Task: estimate the PBE0-D3(BJ)/SMD//B3LYP-D4 with no outer waters result for the reaction of [Cd(H2O)7]²⁺ with C3H3N2⁻ in water to give [Cd(C3H3N2)(H2O)5]⁺ and 2 H2O (ligand, in any protonation state: pyrazole) (remark: the same calculation in ωB97M-V/SMD missed its lab check; the method's mean absolute error on like measurements is 8.8 log units).
Answer: binding constant expressed as log10 K at 25 °C 14.9